Simulation summary

NiMo₂O₆ (#136), double counting: following, kelvin: 600 / PBEsol+DMFT at 600 K / magnetic ions' share of the states at the poorer edge of that gap: 0.0 %
MnTiBr5 (C2221), double counting: following, kelvin: 600 / PBEsol+DMFT at 600 K / magnetic ions' share of the states at the poorer edge of that gap: 85 %
Sr₂CuO₃ (#71), double counting: following, kelvin: 600 / PBEsol+DMFT at 600 K / magnetic ions' share of the states at the poorer edge of that gap: 47 %
MnVSe₂ (#164), double counting: following, kelvin: 600 / PBEsol+DMFT at 600 K / magnetic ions' share of the states at the poorer edge of that gap: 60 %
FeI₂ (#164), double counting: following, kelvin: 600 / PBEsol+DMFT at 600 K / magnetic ions' share of the states at the poorer edge of that gap: 86 %
Tl2MnI4 (Cmmm) / PBEsol+DMFT at 600 K / magnetic ions' share of the states at the poorer edge of that gap: 0.0 %
Mn₂CrO₄ spinel (#227), double counting: following, kelvin: 600 / PBEsol+DMFT at 600 K / magnetic ions' share of the states at the poorer edge of that gap: 67 %
La₂MnVO₆ (#12), double counting: following, kelvin: 600 / PBEsol+DMFT at 600 K / magnetic ions' share of the states at the poorer edge of that gap: 80 %
KFeMo2O8 (P-3m1) / PBEsol+DMFT at 600 K / magnetic ions' share of the states at the poorer edge of that gap: 3 %
Mn2O3 (C2/c), double counting: following, kelvin: 600 / PBEsol+DMFT at 600 K / magnetic ions' share of the states at the poorer edge of that gap: 64 %
LiNiO₂ (#14), double counting: following, kelvin: 600 / PBEsol+DMFT at 600 K / magnetic ions' share of the states at the poorer edge of that gap: 0.0 %
MnTcBr₆ (#149), double counting: following, kelvin: 600 / PBEsol+DMFT at 600 K / magnetic ions' share of the states at the poorer edge of that gap: 26 %
CaNiCo₃O₈ (#166), double counting: following, kelvin: 600 / PBEsol+DMFT at 600 K / magnetic ions' share of the states at the poorer edge of that gap: 0.0 %
Ac2NiTcO6 (P2/c), double counting: following, kelvin: 600 / PBEsol+DMFT at 600 K / magnetic ions' share of the states at the poorer edge of that gap: 53 %
Na₂FeSe₂ (#72), double counting: following, kelvin: 600 / PBEsol+DMFT at 600 K / magnetic ions' share of the states at the poorer edge of that gap: 76 %
Na₂CoS₂ (#72) / PBEsol+DMFT at 600 K / magnetic ions' share of the states at the poorer edge of that gap: 73 %
Li₂Cr₃NbO₈ (#186) / PBEsol+DMFT at 600 K / magnetic ions' share of the states at the poorer edge of that gap: 37 %
TmCrTeO6 (P-31c) / PBEsol+DMFT at 600 K (remark: 4f levels left out) / magnetic ions' share of the states at the poorer edge of that gap: 54 %
LaVS₃ (#62), double counting: following, kelvin: 600 / PBEsol+DMFT at 600 K / magnetic ions' share of the states at the poorer edge of that gap: 0.0 %
MnTi2O4 (P41), double counting: following, kelvin: 600 / PBEsol+DMFT at 600 K / magnetic ions' share of the states at the poorer edge of that gap: 0.0 %
Li₂FeO₃ (#12), double counting: following, kelvin: 600 / PBEsol+DMFT at 600 K / magnetic ions' share of the states at the poorer edge of that gap: 41 %
Li2CoO3 (C2/m), double counting: following, kelvin: 600 / PBEsol+DMFT at 600 K / magnetic ions' share of the states at the poorer edge of that gap: 76 %
MgFeO₂ (#12), double counting: following, kelvin: 600 / PBEsol+DMFT at 600 K / magnetic ions' share of the states at the poorer edge of that gap: 62 %
Y2CuO4 (Cmce), double counting: following, kelvin: 600 / PBEsol+DMFT at 600 K / magnetic ions' share of the states at the poorer edge of that gap: 64 %